First-principles data

Co2YBGe (space group I4mm), (100) surface plane, 5.6 Å film by r²SCAN → surface energy γ 2.22 J/m2